HfPtSe4 (P1), Cm order with 67% unlike pairs by rev-vdW-DF2 → ΔE relative to the C2/m configuration 28.02 meV/atom
Ti3B2O (C2/c) by HSE (remark: doubtful: it includes the strain energy of another functional's geometry) → ΔE relative to the C2/m configuration -27.23 meV/atom
PbSnTe2 (P-1), P-1 order by MS-B86bl (remark: doubtful: it includes the strain energy of another functional's geometry) → ΔE relative to the C2/m configuration 0.834 meV/atom
Co2PdSe4 (cobalt palladium selenide) (P-1), ordered variant in P-1 by HSEsol (remark: doubtful: it includes the strain energy of another functional's geometry) → ΔE relative to the C2/m configuration 99.59 meV/atom
Cu2ZnSnO4 (copper zinc tin oxide) (P1) by BLYP (remark: doubtful: it includes the strain energy of another functional's geometry) → ΔE relative to the C2/m configuration 18.60 meV/atom
Pb3HgTe4 (lead mercury telluride) (P-1), ordered variant in P-1 by HSE (remark: doubtful: it includes the strain energy of another functional's geometry) → ΔE relative to the C2/m configuration -1.508 meV/atom
Ta2SnS6 (tantalum tin sulfide) (P1), ordered variant in P1 by SevenNet-l3i5 (machine-learned potential) (remark: doubtful: it includes the strain energy of another functional's geometry) → ΔE relative to the C2/m configuration 20.97 meV/atom
Pb2Cd2SnSe5 (P1) by GGA-PBEsol → ΔE relative to the C2/m configuration -1.781 meV/atom
PbMgSe2 (lead magnesium selenide) (P4/mmm), P-1-ordered, unlike-pair fraction 67% by r²SCAN → ΔE relative to the C2/m configuration 76.72 meV/atom
Sc2GeSe4 (P-1) by TPSSh (remark: doubtful: it includes the strain energy of another functional's geometry) → ΔE relative to the C2/m configuration 13.86 meV/atom
Hf3PtSe8 (hafnium platinum selenide) (P-1), ordered variant in P-1 by DFT-LDA (remark: doubtful: it includes the strain energy of another functional's geometry) → ΔE relative to the C2/m configuration 25.95 meV/atom
SrCaSe4 (strontium calcium selenide) (Imma) by r²SCAN (remark: doubtful: it includes the strain energy of another functional's geometry) → ΔE relative to the C2/m configuration -1.701 meV/atom